We ran B2GP-PLYP-D3(BJ)//ωB97X-D3(BJ) on the loss of CO from Ir(CO)(NO) to give Ir(NO) in the gas phase (remark: not checked against measurements) and found that its BDE at 0 K is 2.53 eV.
When interstitial Ca in InGaZnO4 [P2/m] (with its cations ordered, in the lowest form on its migration path) is calculated with DFT (PBEsol) (remark: a rival form or path lies close; not checked against measurements), the Ω_rel for q = +2 with EF at the valence-band maximum is 28.0 Å^3 and the relaxation volume in charge state +2 with the Fermi level at the conduction band minimum is 34.7 Å^3.
We ran optB86b-vdW on r²SCAN geometries on migration of the Co interstitial in Nb4N3 [I4/mmm] (remark: not checked against measurements) and found that its 3D migration barrier is 3.83 eV and its dissolution energy of Co at the rate-limiting saddle point (reference: bulk cobalt) is 6.01 eV.
When the reaction O-[C5H13O2Si]* + Hf(NMe2)4 → O-Hf(NMe2)3* + [C5H13O2Si]NMe2 (Hf(NMe2)4 = tetrakis(dimethylamido)hafnium) at a full inhibitor layer of trimethoxy(propyl)silane (bound by Si(nPr)(OMe)3 + H* → SiC5H13O2* + CH4O; 2.8 per nm²) on amorphous SiO2 with 4.1 OH per nm² (1.45 nm² cell) is calculated with rev-vdW-DF2//r²SCAN+rVV10 (remark: not checked against measurements; one patch of a glass that a learned potential made; the slab has a lower form), the energy of the transition state with respect to the separated reactants is 2.37 eV, the activation energy from the adsorbed state is 3.00 eV, the ΔEr for forming the adsorbed products from the non-interacting reactants is 1.30 eV and the ΔE_rxn (separated reactants → separated products) is 0.31 eV.
We ran r2SCAN meta-GGA on a free-standing 0.68 nm thick (110) film of MoSi2 [I4/mmm] (3 atomic layers, with 5.6 Cl atoms/nm² adsorbed in an ordered layer on the top face) (remark: not checked against measurements) and found that its surface binding energy per adsorbed Cl atom with respect to ½ Cl2 (negative if favourable, not ZPE-corrected) is -2.00 eV.
When benzaldehyde adsorbed on bare Cu(111) (undissociated, 1.14 molecules/nm²) is calculated with r²SCAN+rVV10 (remark: this method missed its lab check), the adsorption energy E_ads (negative = exothermic) is -1.08 eV.
When C on Si's site at the extrinsic stacking fault on (111) in Si [Fd-3m] (charge 0, relative to its site in the bulk) is calculated with HSE06 on r²SCAN geometries (VASP) (remark: not checked against measurements), the E_seg (cubic stacking, 1.2 Å from the fault midplane) is 0.018 eV, the E_site at d = 2.0 Å from the fault center (hexagonal layer) is 0.040 eV and the E_seg (cubic stacking, 5.1 Å from the fault midplane) is 0.000 eV.
We ran PBE0-D3(BJ)/SMD//B3LYP-D4 on the oxidation of the Si-Si linkage in Si(SiH3)3-SiH3 (a molecular model of silicon) in aqueous media with H2O2 as the oxidant (microsolvated by 3 additional H2O, c(etchant) = 1 mol/L, oxidation in multiple steps) (remark: this method missed its lab check) and found that its ΔG‡ at 25 °C (maximum rise in G from the reactants or any prior minimum) is 115.2 kJ/mol and its log10 of the reaction rate per bond in 1/s from the Eyring equation at 25 °C with 1 M etchant is -7.4.